First-principles data

| formula | system | functional | remark | XPS chemical shift ΔEb of the Ga 2p level relative to its mean in the defect-free film [eV] |
|---|---|---|---|---|
| amorphous InGaZnO4 | Ga atom (neighbours O at 1.86, 1.89, 1.94, 2.07 and 2.08 Å; nearest metal Ga at 3.05 Å; 2.65 Å from the defect) at interstitial H (charge +1; as a hydroxyl; nearest metals Ga at 2.4 Å, Ga at 2.7 Å, Zn at 2.7 Å, Ga at 2.8 Å and Ga at 3.2 Å) | HSE06 ΔSCF on r²SCAN geometries | not checked against measurements; a learned potential made the glass; includes a lasting rearrangement of the glass; without the cell's charged background, about 0.2 eV higher per unit of positive charge | 0.48 |